First-principles data

| compound | space group | theory | lowest zone-center optical phonon frequency (negative if imaginary) [cm⁻¹] |
|---|---|---|---|
| HgO | R3m | DFT (PBEsol) | 23.07 |
| orthorhombic Co2HfTiW2 | No. 44 | r2SCAN meta-GGA | 62.13 |